First-principles data

HISS gives the chlorine-on-oxygen substitutional defect in InGaZnO4 (amorphous, low density, 5.24 g/cm³) (on a threefold-coordinated O site with Ga (1.84, 1.84 Å) and Zn (2.04 Å) neighbors in the pristine host) (remark: a learned potential made the glass; not checked against measurements; one site in one model) a Fermi level, counted upwards from the conduction band minimum, at which the ion takes two electrons and parts into a neutral O vacancy and a distant ion (charge +1) of -0.13 eV.